Computed values

substitutional La at the Hf site in an amorphous HfO<sub>2</sub> stack between TiN(001) electrodes, 2.5 Å from the electrode's outer plane at interface 1, at a site bonded to 1 N + 5 O, 8.6×10¹³ per cm²; HSE (remark: one site in one model; includes a wider rearrangement of the stack; another form of the defect shifts it differently; only its sign was checked against measurements); electron Schottky barrier shift (positive if the effective work function rises): 0.43 eV
Ti on the Al site of an amorphous Al<sub>2</sub>O<sub>3</sub> film stacked between Ru(0001) electrodes, 2.3 Å from the electrode's outer plane at interface 1, at a site bonded to 3 O + 2 Ru, 10.5×10¹³ per cm²; GGA-PBEsol (remark: one site in one model; another form of the defect shifts it differently; only its sign was checked against measurements); electron Schottky barrier shift (positive if the effective work function rises): -0.15 eV
Si on Ta's site in a stack of amorphous Ta2O5 between TiN(001) electrodes with 5.2 more O per nm², 2.7 Å from the electrode's outer plane at interface 1, at a site bonded to 1 N + 6 O, 8.6×10¹³ per cm²; GGA-PBEsol (remark: one site in one model; only its sign was checked against measurements); electron Schottky barrier shift (positive if the effective work function rises): -0.17 eV
interstitial B in a stack of amorphous HfO2 and amorphous SiO2 between TiN(001) electrodes with 1.7 more O per nm², 1.5 Å from the electrode's outer plane at interface 1 (with the amorphous HfO2), 8.6×10¹³ per cm²; LAK (remark: one site in one model; includes a wider rearrangement of the stack; only its sign was checked against measurements); electron Schottky barrier shift (positive if the effective work function rises): -0.47 eV